Calculated properties

formula	symmetry	case	theory	remark	formation energy [eV/atom]	experimental value
Pb2AlNbO6	Pmm2	-	LDA	-	-2.5	-
EuNiPdAl9	P-6m2	-	GGA-PBEsol	-	-0.4	-
Sr2FeF6	Cmce	-	PBE+U	-	-3.7	-
PtNiSi2	Pm	-	GGA-PBEsol	-	-0.7	-
Cd8S2Se3Te3	Pm	-	PET-MAD-S 1.6 (machine-learned potential)	-	-0.7	-
fluorite-type Al2Cu	-	-	LDA	doubtful: it includes the strain energy of another functional's geometry	-0.2	Al2Cu (I4/mcm): formation enthalpy -9.75 kcal/mol (298 K)
rutile-type SiO2	-	-	GGA-PBEsol	doubtful: it includes the strain energy of another functional's geometry	-2.7	formation enthalpy -874.4 kJ/mol (stishovite, 298 K)
MgSnO2	P4/nmm	-	r2SCAN+rVV10	-	-1.9	-
In2Al3P2As3	R3m	-	GGA-PBEsol	-	-0.3	-
BiMnTe3	C2/m	-	LDA	doubtful: it includes the strain energy of another functional's geometry	0.0	-
Hf3Si4C3Ge4	R3m	-	rVV10	-	0.2	-
TaNb2N3	Cmcm	Cmcm order with 56% unlike pairs	LDA	doubtful: it includes the strain energy of another functional's geometry	-1.5	-
Cd3F2Br4	I4/mmm	-	PET-MAD-S 1.6 (machine-learned potential)	-	-1.4	-
CoCuAl4	P4/mmm	-	r²SCAN	-	-0.2	-
Hg4Se3Te	Cm	-	GGA-PBE	doubtful: it includes the strain energy of another functional's geometry	-0.2	-
CrMoC2	P4/mmm	-	PET-OMat-S (machine-learned potential)	-	0.1	-
IrPdGe	P4/nmm	-	MACE-MPA-0 (machine-learned potential)	-	-0.3	-
SiHfCN	P4/mmm	-	GGA-PBE	doubtful	-0.2	-
AgPt2ScO4	Immm	-	MACE-MPA-0 (machine-learned potential)	doubtful: it relaxed to a cell whose proportions differ from the given one's by over 8%	-1.2	-
Ti2CN	R-3m	-	LDA	-	-1.6	-
Ni6Al2BiSb	Pmm2	-	GGA-PBEsol	-	-0.1	-
2H-GaSb	-	-	GGA-PBEsol	-	-0.1	GaSb (F-43m): formation enthalpy -41.8 kJ/mol (298 K)
Ca4Nb2O9	P-3m1	-	SCAN	doubtful: it includes the strain energy of another functional's geometry	-3.2	-
InGa2B2As5	I-4m2	-	PBE+D3(BJ)	-	0.1	-
PbHgSSe	Pmm2	-	GGA-PBE	-	-0.2	-
Sr2RuSnO6	I4/m	-	SevenNet-l3i5 (machine-learned potential)	not the ground state	-2.0	-
FePtCdPb	P4mm	-	SevenNet-l3i5 (machine-learned potential)	-	0.3	-
In2GaAlAs4	I-4	-	rev-vdW-DF2	-	-0.3	-
MgSn3Zn2O6	P4mm	-	r2SCAN+rVV10	-	-1.5	-
GeSb2Se4	I-4m2	-	GGA-PBE	doubtful: it includes the strain energy of another functional's geometry	-0.2	-
InAlGa2Se6	Cm	-	MACE-MPA-0 (machine-learned potential)	-	-0.6	-
Ga3NP2	P3m1	-	GGA-PBE	-	-0.2	-